DFT results

| compound | symmetry | system | lab value | theory | remark | result |
|---|---|---|---|---|---|---|
| AcAlPt$_2$ | P6$_3$/mmc | - | - | the RPA on formation and cohesion (on r²SCAN's orbitals) | - | ΔE$_f$^RPA -1.06 eV atom⁻¹; RPA cohesive energy 5.63 eV atom⁻¹ |
| AuGaZr | P$\bar{6}$m2 | - | - | DFT (r2SCAN) | - | E$_{form}$ -0.7 eV atom⁻¹ |
| AgCu2AsTe4 | I-42m | (102) facet | - | r²SCAN+rVV10 | - | surface formation energy 0.4 J/m2 |
| Cu$_2$HgIn$_2$S$_5$ | Cm | vanadium dopant on a copper site | - | the study of a defect (r²SCAN, against HSE06's band edges) | - | ΔE$_f$ of the defect at midgap under optimal growth conditions for its formation 1.58 eV |
| lanthanum(III) sulfide (La$_2$S$_3$) | Pnma | - | La2S3 (phase not stated): band gap 2.8 eV | DFT (r2SCAN) | - | calculated electronic band gap 1.2 eV |
| NdNi6Ge4 | P-6m2 | interstitial N | - | DFT (r2SCAN) | 4f moments left out | interstitial nitrogen binding energy -1.56 eV; change in cell volume induced by one extra nitrogen atom 8.0 Å3; total magnetic moment of the cell with one extra N atom relative to the pristine cell 0.00 μ_B |
| PdRb$_2$Se$_2$ | Immm | - | - | DFT (r2SCAN) | - | calculated electronic band gap 1.1 eV |
| Al$_4$Ir$_5$Ta | P4/mmm | - | - | r²SCAN+rVV10 | - | modulus of elasticity in shear 152 GPa; elastic modulus (E) 383 GPa |